First-principles data

wurtzite zinc oxide, N atom occupying an O lattice site paired with an Ag atom occupying a Zn lattice site (N_O–Ag_Zn), charge -1, spin 1/2, about C3v symmetry, nucleus: Zn with 1 N at 1.92 Å and 3 O at 1.99 to 2.02 Å, 1.92 Å from the atom with the most spin, mean of 3 alike by HSE06 => zinc-67 nuclear quadrupole coupling constant (NQCC) -19.6 MHz, asymmetry parameter η 0.56, N↑ − N↓ in the atom's Voronoi cell 0.011 electrons, s-orbital spin population in the atom's PAW sphere -0.005 electrons, p-projected spin magnetization within the atom's PAW sphere -0.002 electrons, integrated d spin density inside the atomic PAW sphere 0.015 electrons